DFT results

Task: estimate the RPBE result for diffusion of the interstitial O along the coincidence interface of Si-terminated NiSi2(111) with Si-terminated 3C-SiC(111) (matched at 9:13 surface cells, rotated by 13.9°, SiC strained by 2.9% and 2.9%) (remark: the same calculation in r2SCAN missed its lab check; an idealized interface).
Answer: defect segregation energy with respect to bulk NiSi2 (negative = bound) -2.08 eV

Q: What does DFT (PBEsol) give for diffusion of the Si vacancy along the coincidence interface of Si-terminated NiSi2(111) with Ta-terminated WC-type TaN(0001) (matched at 7:12 surface cells, rotated by 10.9°, TaN strained by -1% and -1%) (remark: the same calculation in r2SCAN missed its lab check; an idealized interface)?
A: The defect segregation energy with respect to bulk NiSi2 (negative = bound) is 0.04 eV.

Q: What does RPBE give for diffusion of the interstitial O along the Σ5 (210)[001] symmetric tilt grain boundary in fluorite NiSi2 (remark: not checked against measurements; some host atoms leave their sites in the lowest form)?
A: The defect segregation energy with respect to bulk NiSi2 (negative = bound) is -1.78 eV.